Task: estimate the optB88-vdW//r²SCAN+rVV10 result for the reaction O-H* + Hf(NMe2)4 → O-Hf(NMe2)3* + HNMe2 (Hf(NMe2)4 = tetrakis(dimethylamido)hafnium) at a full inhibitor layer of aniline (bound by aniline + OH* → C6H6N* + H2O; 3.6 per nm²) on OH-covered wurtzite CoO(0001) (5.7 bridging OH/nm²) as a model for the native oxide on Co (1.40 nm² supercell) (remark: not checked against measurements; a product has no bond to the surface, and might desorb; a surface atom is drawn up, over an unknown barrier; this method nearly closes the oxide's gap).
Answer: energy of the adsorbed products relative to the separated reactants -1.00 eV and ΔEr for non-interacting reactants going to non-interacting products -0.56 eV